Relaxed structures from a DFT study of C on As's site in Al2SbAs (P-4m2)

They can include metastable forms and reference structures, such as a clean host or a free molecule. Learned potentials proposed many of the starting structures, and made any amorphous part.

A periodic cell (Al24As11CSb12, charge -1), relaxed in r2SCAN+rVV10:
48
Lattice="-4.1789 -8.3578 -5.9181 4.1789 -8.3578 5.9181 -8.3578 4.1789 5.9181" pbc="T T T"
Sb -4.136 -8.286 -5.843
Al -3.789 -6.262 -4.077
C -2.092 -6.269 -2.958
As -6.143 -6.249 -2.959
As -2.117 -10.354 -2.937
Al -2.099 -7.975 -1.854
Al -2.093 -4.565 -1.85
Al -2.055 -12.501 -1.571
Al -6.259 -8.342 -1.604
Al -6.277 -4.173 -1.556
Sb -4.101 -8.329 -0.083
Sb -0.084 -8.337 -0.079
Sb -4.1 -4.207 -0.073
Sb -0.078 -4.215 -0.08
Sb 0.038 -12.602 0.079
Sb -8.381 -4.1 0.071
Al -4.144 -10.411 1.56
Al 0.016 -10.425 1.566
Al -8.405 -6.253 1.585
Al -4.213 -6.271 1.565
Al 0.006 -6.279 1.577
Al -4.232 -2.123 1.563
Al -0.018 -2.114 1.55
Al -8.764 -2.091 1.825
As -6.293 -6.263 2.949
As -6.391 -2.108 2.896
As -2.122 -2.087 2.94
As 2.102 -10.544 2.981
As -6.237 -10.435 2.955
As -2.074 -10.448 2.964
As -2.112 -6.289 2.956
As 2.097 -6.272 2.978
Al -6.251 -12.551 4.327
Al 2.128 -8.4 4.349
Al -6.266 -8.335 4.335
Al -6.294 -4.158 4.309
Al -2.099 -4.183 4.301
Al -6.281 -0.04 4.3
Al -2.119 -8.376 4.352
Sb 0.007 -8.355 5.924
Sb -4.187 -4.182 5.916
Sb 0.001 -4.178 5.918
Sb -4.184 0 5.912
Sb -4.207 -8.433 5.993
Al -4.178 -6.282 7.511
Al 0.084 -6.265 7.534
Al -4.167 -2.087 7.521
As -2.053 -6.28 8.869

A periodic cell (Al24As11CSb12, charge +1), relaxed in r2SCAN+rVV10 with forces of up to 0.20 eV/Å left:
48
Lattice="-4.1789 -8.3578 -5.9181 4.1789 -8.3578 5.9181 -8.3578 4.1789 5.9181" pbc="T T T"
Al -3.744 -6.608 -4.165
As -6.071 -6.342 -3.024
Al -6.172 -4.226 -1.737
Al -6.307 -8.327 -1.552
Al -2.089 -7.935 -1.472
Al -2.063 -3.532 -1.179
Al -1.968 -13.163 -1.114
Sb -8.243 -4.202 -0.186
Sb -4.185 -12.506 0.015
Sb -4.197 -8.3 0.03
Sb 0.004 -8.3 0.042
Sb -4.231 -4.186 0.048
Sb 0.082 -4.106 0.135
Al -8.359 -6.154 1.523
Al -4.133 -10.401 1.604
Al -0.051 -10.431 1.573
Al -0.073 -1.876 1.573
Al -4.24 -6.273 1.678
Al -0.105 -6.251 1.669
Al -8.721 -2.43 1.705
Al -4.3 -2.069 1.651
As -10.46 -5.304 2.604
C -10.407 -3.124 2.569
As -6.239 -10.444 2.95
As -2.067 -10.432 2.967
As -2.163 -6.304 3.049
As -6.339 -6.248 3.013
As -6.45 -2.124 2.952
As -2.147 -2.051 2.976
Al 2.01 -8.319 4.239
Al -6.233 -12.58 4.262
Al -6.26 -8.363 4.333
Al -2.092 -4.163 4.301
Al -6.288 -0.033 4.294
Al -2.173 -8.413 4.436
Al -6.274 -4.153 4.355
Sb -0.015 -8.37 5.923
Sb -4.157 -4.202 5.927
Sb -4.239 0.014 5.963
Sb -4.272 -8.543 6.065
Sb -8.167 -8.516 6.16
Al -4.108 -6.334 7.473
Al 0.104 -6.291 7.527
Al -4.128 -2.101 7.504
As -2.03 -6.314 8.846
As -6.257 -6.186 8.787
As -6.283 -2.087 8.808
Sb -4.236 -4.131 11.643

A periodic cell (Al24As11CSb12, atomic moments summing to 0.3 μB), relaxed in r2SCAN+rVV10 with forces of up to 0.27 eV/Å left:
48
Lattice="-4.1789 -8.3578 -5.9181 4.1789 -8.3578 5.9181 -8.3578 4.1789 5.9181" pbc="T T T"
Al -3.734 -6.552 -4.123
As -6.078 -6.32 -2.993
Al -6.154 -4.212 -1.675
Al -2.066 -4.099 -1.579
Al -6.302 -8.322 -1.538
Al -2.09 -7.872 -1.477
Al -1.967 -13.209 -1.093
Sb -8.251 -4.158 -0.165
Sb -4.184 -12.506 0.025
Sb -4.19 -8.285 0.041
Sb 0.001 -8.277 0.044
Sb -4.163 -4.165 0.037
Sb -8.418 -8.326 0.054
Sb 0.004 -4.084 0.077
Al -8.373 -6.129 1.526
Al -0.08 -1.886 1.545
Al -4.111 -10.392 1.611
Al -0.01 -10.402 1.593
Al -0.073 -6.199 1.647
Al -4.278 -2.078 1.639
Al -4.251 -6.234 1.663
Al -8.737 -2.386 1.74
As -10.474 -5.317 2.61
C -10.412 -3.162 2.552
As -6.232 -10.434 2.948
As -6.437 -2.108 2.949
As -2.048 -10.427 2.98
As -2.151 -6.292 3.033
As -6.344 -6.232 3.01
As -2.141 -2.039 2.983
Al -6.243 -12.566 4.282
Al 2.014 -8.371 4.27
Al -6.255 -8.348 4.331
Al -2.091 -4.158 4.299
Al -6.309 -0.032 4.331
Al -2.165 -8.394 4.434
Al -6.279 -4.135 4.353
Sb -0.018 -8.353 5.944
Sb -4.158 -4.189 5.926
Sb -4.266 -8.52 6.065
Sb -8.169 -8.487 6.157
Al -4.155 -6.311 7.491
Al -4.132 -2.089 7.51
Al 0.088 -6.28 7.558
As -6.257 -6.232 8.845
As -6.277 -2.13 8.826
As -2.056 -6.305 8.867
Sb -4.236 -4.088 11.676

A periodic cell (Al48As23CSb24, charge -1), relaxed in r2SCAN+rVV10:
96
Lattice="0 8.3578 11.8363 8.3578 -12.5367 0 8.3578 12.5367 0" pbc="T T T"
Sb 4.174 -4.168 0.001
Sb 8.359 -4.191 0.003
Sb 12.536 -4.194 0.002
Sb 12.551 0.001 0.001
Sb 8.356 4.181 0.014
Sb 12.544 4.185 0.015
Sb 8.359 8.37 0.002
Sb 8.394 -8.437 0.077
Sb 0.029 0.082 0.062
Sb 4.145 0.08 0.058
Sb 4.141 4.103 0.076
Al 8.38 -6.294 1.596
Al 4.157 -2.061 1.586
Al 8.353 -2.097 1.597
Al 12.54 -2.099 1.597
Al 8.292 2.089 1.615
Al 12.603 2.091 1.614
Al 4.156 6.244 1.598
Al 8.353 6.281 1.606
Al 12.543 6.283 1.608
Al 8.378 10.478 1.587
Al 8.761 -10.448 1.828
Al 3.778 2.088 1.826
As 6.142 2.094 2.937
As 10.447 2.091 2.949
As 14.752 2.092 2.933
As 10.445 -6.409 2.986
As 6.279 -6.279 2.966
As 6.258 -2.079 2.954
As 10.446 -2.13 2.963
C 2.091 2.088 2.96
As 6.259 6.261 2.965
As 10.447 6.314 2.973
As 6.276 10.46 2.954
As 10.446 10.59 2.975
Al 2.089 0.402 4.091
Al 2.09 3.77 4.098
Al 10.447 -4.267 4.306
Al 6.269 -4.175 4.309
Al 6.245 0.025 4.32
Al 10.446 -0.013 4.314
Al 14.649 0.026 4.321
Al 6.245 4.156 4.331
Al 10.447 4.195 4.326
Al 14.649 4.154 4.331
Al 6.266 8.363 4.31
Al 10.448 8.453 4.308
Sb 4.105 0.038 5.842
Sb 8.432 12.576 5.844
Sb 8.359 -4.186 5.908
Sb 8.351 -0.002 5.907
Sb 12.543 -0.001 5.906
Sb 0.075 4.135 5.857
Sb 4.106 4.129 5.856
Sb 8.35 4.185 5.923
Sb 12.545 4.187 5.923
Sb 4.177 8.35 5.911
Sb 8.358 8.369 5.91
Sb 12.538 8.372 5.912
Al 8.386 -6.304 7.471
Al 8.37 -2.091 7.51
Al 4.202 2.075 7.504
Al 8.36 2.085 7.516
Al 12.536 2.086 7.515
Al 4.152 6.229 7.469
Al 8.343 6.283 7.522
Al 12.55 6.284 7.522
Al 4.169 10.448 7.51
Al 8.381 10.489 7.469
Al 12.515 10.491 7.472
Al 8.333 14.615 7.504
As 6.259 -2.071 8.853
As 10.448 -2.087 8.893
As 6.283 2.065 8.903
As 10.448 2.09 8.88
As 2.09 6.256 8.873
As 6.232 6.275 8.881
As 10.446 6.279 8.879
As 14.66 6.275 8.879
As 6.279 10.465 8.853
As 10.446 10.462 8.873
As 6.252 14.6 8.905
As 10.446 14.617 8.864
Al 2.088 4.163 10.234
Al 6.266 4.175 10.243
Al 10.446 4.183 10.241
Al 14.626 4.176 10.241
Al 10.45 8.373 10.244
Al 6.305 -0.029 10.29
Al 10.446 0.013 10.27
Al 2.085 8.341 10.256
Al 6.234 8.391 10.26
Al 14.663 8.39 10.258
Al 6.232 12.506 10.291
Al 10.45 12.544 10.25
Sb 8.351 8.359 11.835

A periodic cell (Al24As11CSb12, charge -1), relaxed in HSE06:
48
Lattice="-4.1789 -8.3578 -5.9181 4.1789 -8.3578 5.9181 -8.3578 4.1789 5.9181" pbc="T T T"
Sb -4.13 -8.296 -5.849
Al -3.793 -6.263 -4.088
C -2.094 -6.269 -2.961
As -6.153 -6.247 -2.953
As -2.114 -10.36 -2.944
Al -2.101 -7.974 -1.844
Al -2.092 -4.566 -1.841
Al -2.055 -12.503 -1.568
Al -6.26 -8.344 -1.601
Al -6.281 -4.168 -1.551
Sb -4.113 -8.327 -0.079
Sb -0.076 -8.331 -0.076
Sb -4.111 -4.214 -0.07
Sb -0.068 -4.217 -0.077
Sb -4.172 -12.535 -0.002
Sb 0.041 -12.594 0.074
Sb -8.39 -4.112 0.071
Al -0.02 -2.115 1.548
Al -4.144 -10.413 1.553
Al 0.014 -10.423 1.559
Al -8.401 -6.259 1.583
Al -4.208 -6.273 1.564
Al 0.004 -6.278 1.575
Al -4.229 -2.124 1.556
Al -8.761 -2.091 1.818
As -6.241 -10.432 2.949
As -6.382 -2.107 2.906
As -2.124 -2.094 2.944
As 2.101 -10.539 2.977
As -2.075 -10.446 2.961
As -6.289 -6.263 2.951
As -2.11 -6.292 2.963
As 2.097 -6.272 2.975
Al -6.25 -12.547 4.327
Al -6.266 -8.336 4.337
Al -6.292 -4.159 4.315
Al -2.097 -4.186 4.312
Al -6.278 -0.036 4.305
Al -2.119 -8.379 4.362
Al 2.13 -8.396 4.353
Sb 0.009 -8.358 5.922
Sb -4.189 -4.181 5.915
Sb -4.183 0 5.909
Sb -4.215 -8.421 5.993
Al -4.177 -6.278 7.508
Al 0.081 -6.265 7.524
Al -4.169 -2.086 7.513
As -2.052 -6.277 8.87

A periodic cell (Al24As11CSb12, net moment 1 μB), relaxed in HSE06 with forces of up to 0.10 eV/Å left:
48
Lattice="-4.1789 -8.3578 -5.9181 4.1789 -8.3578 5.9181 -8.3578 4.1789 5.9181" pbc="T T T"
Al -3.804 -6.262 -4.045
C -2.094 -6.27 -2.958
As -2.104 -10.355 -2.941
As -6.158 -6.249 -2.949
Al -2.114 -7.967 -1.836
Al -2.107 -4.572 -1.834
Al -2.078 -12.498 -1.578
Al -6.255 -8.344 -1.593
Al -6.276 -4.171 -1.543
Sb -4.108 -8.327 -0.078
Sb -0.069 -8.329 -0.099
Sb -4.107 -4.213 -0.067
Sb -4.173 -12.536 -0.002
Sb -8.389 -4.104 0.069
Al -4.139 -10.413 1.547
Al 0.012 -10.424 1.612
Al -8.398 -6.254 1.579
Al -4.21 -6.273 1.561
Al -0.008 -6.28 1.635
Al -4.228 -2.125 1.553
Al -0.018 -2.115 1.6
Al -8.764 -2.091 1.824
As -6.239 -10.43 2.933
As -6.292 -6.262 2.943
As -6.385 -2.105 2.897
As -2.083 -10.449 2.971
As -2.125 -6.293 2.975
As 2.102 -6.272 2.977
As -2.127 -2.092 2.95
Al -6.228 -12.54 4.305
Al 2.105 -8.405 4.342
Al -6.245 -8.341 4.316
Al -6.273 -4.158 4.298
Al -2.097 -4.184 4.321
Al -6.258 -0.032 4.287
Al -2.118 -8.382 4.372
Sb -8.419 -0.044 5.815
Sb -8.311 -12.466 5.945
Sb 0.01 -8.36 5.924
Sb -4.192 -4.181 5.915
Sb -4.184 0.004 5.907
Sb -8.319 -8.421 5.953
Sb -4.218 -8.429 5.992
Al -4.176 -6.281 7.503
Al 0.083 -6.266 7.519
Al -4.169 -2.084 7.508
As -6.248 -6.367 8.898
As -2.054 -6.275 8.857

A periodic cell (Al24As11CSb12, charge +1), relaxed in HSE06:
48
Lattice="-4.1789 -8.3578 -5.9181 4.1789 -8.3578 5.9181 -8.3578 4.1789 5.9181" pbc="T T T"
Al -3.752 -6.616 -4.177
As -6.069 -6.341 -3.034
Al -6.17 -4.231 -1.74
Al -6.314 -8.319 -1.558
Al -2.09 -7.941 -1.469
Al -2.071 -3.509 -1.156
Al -1.981 -13.182 -1.092
Sb -8.239 -4.184 -0.192
Sb -4.204 -12.513 0.032
Sb -4.211 -8.29 0.03
Sb 0.022 -8.3 0.044
Sb -4.245 -4.187 0.058
Al -8.356 -6.141 1.506
Al -4.13 -10.395 1.602
Al -0.058 -10.438 1.579
Al -0.08 -1.871 1.564
Al -4.239 -6.271 1.684
Al -0.1 -6.25 1.673
Al -8.721 -2.43 1.7
Al -4.292 -2.069 1.653
As -10.462 -5.296 2.589
C -10.411 -3.119 2.572
As -6.448 -2.121 2.94
As -6.23 -10.449 2.953
As -2.073 -10.431 2.979
As -6.344 -6.245 3.005
As -2.145 -2.048 2.979
As -2.16 -6.309 3.055
Al 2.002 -8.327 4.243
Al -6.234 -12.583 4.265
Al -6.247 -8.362 4.327
Al -2.099 -4.164 4.3
Al -6.263 -4.148 4.344
Al -6.275 -0.032 4.287
Al -2.174 -8.413 4.447
Sb -0.011 -8.374 5.929
Sb -4.16 -4.205 5.932
Sb -4.238 0.015 5.967
Sb -8.263 0.073 6.049
Sb -4.276 -8.55 6.068
Sb -8.156 -8.521 6.153
Al -4.105 -6.338 7.471
Al 0.107 -6.3 7.527
Al -4.12 -2.103 7.506
As -2.027 -6.31 8.842
As -6.256 -6.189 8.782
As -6.276 -2.094 8.812
Sb -4.242 -4.133 11.635

A periodic cell (Al24As11CSb12, net moment 1 μB), relaxed in HSE06 with forces of up to 0.10 eV/Å left:
48
Lattice="-4.1789 -8.3578 -5.9181 4.1789 -8.3578 5.9181 -8.3578 4.1789 5.9181" pbc="T T T"
Al -3.742 -6.557 -4.13
As -6.079 -6.314 -3.004
Al -6.144 -4.217 -1.669
Al -6.306 -8.315 -1.55
Al -2.062 -4.109 -1.583
Al -2.086 -7.878 -1.472
Al -1.971 -13.206 -1.08
Sb -8.252 -4.151 -0.167
Sb -4.196 -12.51 0.037
Sb -8.418 -8.328 0.05
Sb -4.198 -8.278 0.037
Sb 0.013 -8.281 0.044
Sb -4.146 -4.147 0.04
Sb -0.008 -4.089 0.085
Al -8.368 -6.127 1.517
Al -0.076 -1.883 1.538
Al -4.107 -10.387 1.61
Al -0.018 -10.411 1.594
Al -0.076 -6.205 1.649
Al -4.251 -6.222 1.656
Al -8.736 -2.381 1.737
Al -4.28 -2.075 1.651
As -10.468 -5.303 2.6
C -10.414 -3.148 2.559
As -6.444 -2.099 2.95
As -6.222 -10.443 2.952
As -2.051 -10.431 2.99
As -2.156 -6.295 3.032
As -6.342 -6.238 3.009
As -2.134 -2.04 2.98
Al -6.25 -12.572 4.287
Al -6.251 -8.355 4.332
Al 2.008 -8.37 4.26
Al -2.097 -4.16 4.298
Al -6.272 -4.132 4.344
Al -6.32 -0.024 4.333
Al -2.165 -8.394 4.439
Sb -0.011 -8.363 5.943
Sb -4.161 -4.195 5.935
Sb -4.269 -8.523 6.067
Sb -8.159 -8.498 6.162
Al -4.156 -6.319 7.5
Al -4.125 -2.089 7.514
Al 0.091 -6.29 7.551
As -6.266 -6.239 8.842
As -6.275 -2.118 8.829
As -2.049 -6.303 8.859
Sb -4.25 -4.08 11.673

A periodic cell (Al24As11CSb12, charge -1), relaxed in DD-RSH-CAM:
48
Lattice="-4.1789 -8.3578 -5.9181 4.1789 -8.3578 5.9181 -8.3578 4.1789 5.9181" pbc="T T T"
Sb -4.13 -8.294 -5.848
Al -3.792 -6.263 -4.086
C -2.094 -6.27 -2.961
As -6.151 -6.247 -2.953
As -2.115 -10.358 -2.943
Al -2.101 -7.972 -1.847
Al -2.092 -4.568 -1.843
Al -2.055 -12.503 -1.569
Al -6.259 -8.344 -1.602
Al -6.281 -4.168 -1.551
Sb -4.11 -8.328 -0.08
Sb -0.079 -8.331 -0.077
Sb -4.109 -4.213 -0.071
Sb -0.07 -4.217 -0.078
Sb -4.173 -12.535 -0.002
Sb 0.041 -12.596 0.075
Sb -8.389 -4.11 0.072
Al -0.021 -2.114 1.548
Al -4.144 -10.413 1.554
Al 0.014 -10.423 1.56
Al -8.401 -6.258 1.583
Al -4.209 -6.273 1.564
Al 0.005 -6.278 1.576
Al -4.23 -2.123 1.556
Al -8.764 -2.091 1.82
As -6.241 -10.431 2.949
As -6.384 -2.107 2.905
As -2.124 -2.093 2.944
As 2.101 -10.54 2.978
As -2.075 -10.446 2.961
As -6.289 -6.263 2.951
As -2.111 -6.292 2.962
As 2.097 -6.272 2.977
Al -6.25 -12.547 4.326
Al -6.266 -8.336 4.337
Al -6.292 -4.159 4.314
Al -2.097 -4.186 4.311
Al -6.278 -0.036 4.304
Al -2.119 -8.379 4.361
Al 2.13 -8.397 4.352
Sb 0.009 -8.357 5.922
Sb -4.189 -4.18 5.915
Sb -4.183 0 5.909
Sb -4.214 -8.423 5.994
Al -4.177 -6.278 7.508
Al 0.082 -6.265 7.525
Al -4.169 -2.086 7.514
As -2.051 -6.278 8.869

A periodic cell (Al24As11CSb12, net moment 1 μB), relaxed in DD-RSH-CAM with forces of up to 0.12 eV/Å left:
48
Lattice="-4.1789 -8.3578 -5.9181 4.1789 -8.3578 5.9181 -8.3578 4.1789 5.9181" pbc="T T T"
Al -3.801 -6.262 -4.046
C -2.096 -6.27 -2.957
As -2.1 -10.354 -2.94
As -6.158 -6.25 -2.949
Al -2.116 -7.964 -1.837
Al -2.109 -4.576 -1.836
Al -2.082 -12.498 -1.577
Al -6.254 -8.345 -1.596
Al -6.274 -4.172 -1.546
Sb -4.11 -8.328 -0.075
Sb -4.108 -4.213 -0.064
Sb -4.176 -12.535 0.001
Sb -8.388 -4.101 0.069
Al -4.139 -10.412 1.549
Al 0.012 -10.424 1.613
Al -8.396 -6.252 1.582
Al -4.211 -6.273 1.562
Al -0.008 -6.28 1.638
Al -4.23 -2.126 1.555
Al -0.019 -2.114 1.602
Al -8.769 -2.09 1.833
As -6.24 -10.43 2.931
As -6.294 -6.263 2.942
As -6.389 -2.105 2.897
As -2.084 -10.449 2.972
As -2.127 -6.293 2.975
As -2.13 -2.093 2.951
Al -6.224 -12.539 4.3
Al 2.102 -8.406 4.343
Al -6.242 -8.341 4.313
Al -6.272 -4.159 4.295
Al -2.097 -4.185 4.318
Al -6.257 -0.03 4.283
Al -2.117 -8.381 4.369
Sb -8.425 -4.151 5.819
Sb -8.417 -0.044 5.814
Sb -8.307 -12.466 5.941
Sb 0.007 -8.36 5.928
Sb -4.192 -4.181 5.914
Sb -4.185 0.005 5.905
Sb -8.316 -8.42 5.95
Sb -4.217 -8.432 5.991
Al -4.174 -6.283 7.505
Al 0.085 -6.266 7.52
Al -4.169 -2.083 7.51
As -6.244 -6.368 8.897
As -2.054 -6.274 8.854
As -6.252 -2.093 8.896

A periodic cell (Al24As11CSb12, charge +1), relaxed in DD-RSH-CAM:
48
Lattice="-4.1789 -8.3578 -5.9181 4.1789 -8.3578 5.9181 -8.3578 4.1789 5.9181" pbc="T T T"
Al -3.75 -6.616 -4.173
As -6.066 -6.342 -3.036
Al -6.168 -4.231 -1.743
Al -6.317 -8.319 -1.559
Al -2.089 -7.936 -1.466
Al -2.071 -3.515 -1.162
Al -1.979 -13.176 -1.097
Sb -8.236 -4.184 -0.19
Sb -4.204 -12.51 0.029
Sb -4.213 -8.29 0.029
Sb 0.024 -8.299 0.043
Sb -4.246 -4.19 0.057
Al -8.36 -6.144 1.511
Al -4.13 -10.395 1.603
Al -0.059 -10.438 1.578
Al -0.078 -1.873 1.567
Al -4.24 -6.271 1.685
Al -0.102 -6.25 1.674
Al -8.723 -2.431 1.705
Al -4.294 -2.071 1.653
As -10.462 -5.292 2.592
C -10.411 -3.116 2.577
As -6.45 -2.121 2.94
As -6.229 -10.45 2.954
As -2.073 -10.43 2.979
As -6.346 -6.245 3.005
As -2.146 -2.048 2.979
As -2.162 -6.311 3.056
Al 2.001 -8.326 4.239
Al -6.233 -12.583 4.266
Al -6.248 -8.361 4.325
Al -2.099 -4.164 4.298
Al -6.261 -4.148 4.343
Al -6.276 -0.032 4.284
Al -2.176 -8.414 4.449
Sb -0.01 -8.375 5.929
Sb -4.159 -4.205 5.932
Sb -4.24 0.015 5.968
Sb -8.262 0.071 6.049
Sb -4.279 -8.554 6.071
Sb -8.154 -8.522 6.155
Al -4.103 -6.34 7.471
Al 0.109 -6.298 7.526
Al -4.12 -2.103 7.507
As -2.025 -6.309 8.841
As -6.256 -6.189 8.778
As -6.277 -2.092 8.809
Sb -4.243 -4.132 11.636

A periodic cell (Al24As11CSb12, net moment 1 μB), relaxed in DD-RSH-CAM with forces of up to 0.11 eV/Å left:
48
Lattice="-4.1789 -8.3578 -5.9181 4.1789 -8.3578 5.9181 -8.3578 4.1789 5.9181" pbc="T T T"
Al -3.74 -6.554 -4.125
As -6.077 -6.314 -3.006
Al -6.142 -4.218 -1.672
Al -6.308 -8.316 -1.551
Al -2.063 -4.12 -1.593
Al -2.085 -7.871 -1.468
Al -1.969 -13.201 -1.085
Sb -8.25 -4.15 -0.164
Sb -4.196 -12.506 0.034
Sb -4.199 -8.279 0.036
Sb 0.015 -8.281 0.044
Sb -4.143 -4.149 0.037
Sb -8.42 -8.328 0.05
Sb -0.011 -4.09 0.081
Al -8.372 -6.13 1.522
Al -0.074 -1.885 1.541
Al -4.106 -10.387 1.61
Al -0.018 -10.411 1.594
Al -0.077 -6.205 1.649
Al -4.252 -6.223 1.657
Al -8.737 -2.379 1.742
Al -4.281 -2.076 1.651
As -10.468 -5.297 2.602
C -10.414 -3.143 2.565
As -6.445 -2.099 2.948
As -6.221 -10.444 2.952
As -2.05 -10.431 2.991
As -2.157 -6.297 3.032
As -6.343 -6.237 3.009
As -2.134 -2.04 2.979
Al -6.249 -12.573 4.288
Al -6.251 -8.354 4.33
Al 2.007 -8.37 4.258
Al -2.097 -4.16 4.296
Al -6.271 -4.132 4.343
Al -6.32 -0.024 4.33
Al -2.167 -8.394 4.439
Sb -0.011 -8.363 5.943
Sb -4.16 -4.195 5.935
Sb -4.271 -8.526 6.069
Sb -8.157 -8.498 6.164
Al -4.155 -6.32 7.5
Al -4.125 -2.089 7.515
Al 0.093 -6.287 7.55
As -6.265 -6.243 8.842
As -6.276 -2.118 8.826
As -2.048 -6.302 8.859
Sb -4.252 -4.077 11.676
